Computed values

## Hf3Rh2NiInAl2 (space group #8), neutral Al_Rh, 27-atom supercell
mBEEF results
near-Fermi-level density of states (DOS, window half-width ≈ 0.4 eV): 0.392 states/eV per atom

## Si7C3 (space group #119), neutral v_Si (site 2 of 4), 50-atom supercell
mBEEF results
near-Fermi-level density of states (DOS, window half-width ≈ 0.4 eV): 0.052 states/eV per atom

## Zr2BrCl5 (space group Amm2), Te substituting for Br, 1 in 4
rev-vdW-DF2 results
near-Fermi-level density of states (DOS, window half-width ≈ 0.4 eV): 0.296 states/eV per atom

## Mg3Y3CuZnGa (space group #143), neutral Ga_Y, 27-atom supercell
r2SCAN+D3(BJ) results
near-Fermi-level density of states (DOS, window half-width ≈ 0.4 eV): 0.622 states/eV per atom

## Ti5Pt3 (space group #115)
DFT-HSE06 results
near-Fermi-level density of states (DOS, window half-width ≈ 0.4 eV): 0.501 states/eV per atom

## Zr2VSe6, Sb_Se in a sheet, 1 of 24 replaced
EV93 results
near-Fermi-level density of states (DOS, window half-width ≈ 0.4 eV): 0.417 states/eV per atom
spin polarisation in the vicinity of the Fermi level: 77.10 %
net spin magnetisation per cell: 7 Bohr magnetons
largest single-site spin moment (m_max): 1.618 Bohr magnetons

## VNi2Ga (space group #194), neutral Va_Ga, 32-atom supercell
r2SCAN+rVV10 results
near-Fermi-level density of states (DOS, window half-width ≈ 0.4 eV): 0.765 states/eV per atom

## Sc3S4 (space group P-1), Se substituting for S (4-fold site), 1 in 16
rVV10 results
near-Fermi-level density of states (DOS, window half-width ≈ 0.4 eV): 0.323 states/eV per atom

## Co4Cu (space group #139), neutral v_Co (next to 12 Co), 25-atom supercell
PBEsol+SOC results
near-Fermi-level density of states (DOS, window half-width ≈ 0.4 eV): 1.182 states/eV per atom
net spin magnetisation per cell: 31.05 Bohr magnetons
largest single-site spin moment (m_max): 1.694 Bohr magnetons
largest magnitude of the atomic orbital moment μ_L: 0.089 Bohr magnetons

## Ti2Ni2Zn3 (space group #166), Mn_Ni, 1 of 8 replaced
r2SCAN+rVV10 results
near-Fermi-level density of states (DOS, window half-width ≈ 0.4 eV): 0.505 states/eV per atom

## Ba6PdN (space group C2/m), neutral H interstitial, 32-atom cell
WC results
near-Fermi-level density of states (DOS, window half-width ≈ 0.4 eV): 0.782 states/eV per atom

## Zr2TaRh (space group P4/mmm), Sn substituting for Ta, 1 in 8
DFT-HSE06 results
near-Fermi-level density of states (DOS, window half-width ≈ 0.4 eV): 0.696 states/eV per atom

## Li3Tl (space group #225), neutral v_Li (next to 4 Li and 4 Tl), 32-atom supercell
DFT-PBEsol results
near-Fermi-level density of states (DOS, window half-width ≈ 0.4 eV): 0.391 states/eV per atom

## YMnC2 (space group #194), Cl_C, 1 of 16 replaced
DFT-PBEsol results
near-Fermi-level density of states (DOS, window half-width ≈ 0.4 eV): 0.497 states/eV per atom
spin polarisation in the vicinity of the Fermi level: 12.58 %
net spin magnetisation per cell: 16.45 Bohr magnetons
largest single-site spin moment (m_max): 2.243 Bohr magnetons

## Nb2WGe2 (space group #127)
revTPSS results
near-Fermi-level density of states (DOS, window half-width ≈ 0.4 eV): 0.622 states/eV per atom

## C15 TiCo2, Nb_Ti, 1 of 8 replaced
r2SCAN+rVV10 results
near-Fermi-level density of states (DOS, window half-width ≈ 0.4 eV): 1.322 states/eV per atom

## Ni6BSi2 (space group #157)
DFT-HSE06 results
near-Fermi-level density of states (DOS, window half-width ≈ 0.4 eV): 0.286 states/eV per atom

## Y8SiTe3Se3 (space group #166)
HISS results
near-Fermi-level density of states (DOS, window half-width ≈ 0.4 eV): 0.354 states/eV per atom

## Hf6NiSi2 (space group #189)
SG4 results
near-Fermi-level density of states (DOS, window half-width ≈ 0.4 eV): 0.871 states/eV per atom

## SbAsAg2Se4 (space group P2/m)
v2-sregTM results
near-Fermi-level density of states (DOS, window half-width ≈ 0.4 eV): 0.155 states/eV per atom

## PtPbAsO6 (space group P312)
r2SCAN+rVV10 results
near-Fermi-level density of states (DOS, window half-width ≈ 0.4 eV): 0.276 states/eV per atom

## Ta3W2N5 (space group #38)
r2SCAN+SOC results
near-Fermi-level density of states (DOS, window half-width ≈ 0.4 eV): 0.328 states/eV per atom

## Zr6CoGa2 (space group #189)
MS-B86bl results
near-Fermi-level density of states (DOS, window half-width ≈ 0.4 eV): 1.080 states/eV per atom

## TiIrPdCu (space group #216)
DFT-PBEsol results
near-Fermi-level density of states (DOS, window half-width ≈ 0.4 eV): 0.389 states/eV per atom

## SrPd3Au2 (space group #191), neutral Au_Pd, 36-atom supercell
r2SCAN+SOC results
near-Fermi-level density of states (DOS, window half-width ≈ 0.4 eV): 0.500 states/eV per atom

## Mg3Zr2 (space group #166), Cd_Mg (next to 9 Mg and 3 Zr), 3.7% Cd-doped
r2SCAN+SOC results
near-Fermi-level density of states (DOS, window half-width ≈ 0.4 eV): 0.705 states/eV per atom

## 4H-Ag (space group P63/mmc), Mg substituting for Ag (site 1 of 2), 1 in 48
DFT-r2SCAN results
near-Fermi-level density of states (DOS, window half-width ≈ 0.4 eV): 0.253 states/eV per atom

## CoNi2Ga6 (space group #164)
MS1 results
near-Fermi-level density of states (DOS, window half-width ≈ 0.4 eV): 0.486 states/eV per atom

## WPO4F (space group C2/c)
DFT-r2SCAN results
near-Fermi-level density of states (DOS, window half-width ≈ 0.4 eV): 0.667 states/eV per atom

## LaSnO (space group #129)
DFT-PBEsol results
near-Fermi-level density of states (DOS, window half-width ≈ 0.4 eV): 0.256 states/eV per atom

## Ti8Al7Ge (space group Imma), far pair
SOGGA results
near-Fermi-level density of states (DOS, window half-width ≈ 0.4 eV): 0.846 states/eV per atom

## Ir2Zn2Ga (space group P4/mbm)
DFT-PBEsol results
near-Fermi-level density of states (DOS, window half-width ≈ 0.4 eV): 0.290 states/eV per atom